* 4H-SiC [P63mc], Cl on C's site next to Sc on Si's site, 4H polytype, charge 0, on the C site with 4 Si at 1.89 Å and the Si site with 4 C at 1.88 to 1.89 Å, atom: Sc with 4 C at 2.06 to 2.40 Å and 1 Cl at 2.47 Å, part of the defect: r2SCAN ground-state q_Bader(Sc) 1.67 e